DFT results

Within PET-OMAD-S (machine-learned potential), Pb3Sn2CdS6 (space group C2/m, no. 12) (remark: without LO-TO splitting) is found to have a highest Γ-point phonon frequency of 232 1/cm.
Ti6Al2O (space group P-3m1, no. 164) was studied in DFT-PBEsol (remark: doubtful: the cell is unstable against strain in DFT), where its C11 equals 153.4 GPa, its C12 equals 182.3 GPa, its C13 equals 73.17 GPa, its C33 equals 277.1 GPa and its C44 equals 52.55 GPa.
CuZrF6 (space group R-3, no. 148) was studied in DFT-PBEsol, where its mean atomic volume equals 15.2 Å³/atom.
Within LAK, Si2BGe (space group C2/m, no. 12) (remark: doubtful: it includes the strain energy of another functional's geometry) is found to have a formation enthalpy of 1.01 eV/atom.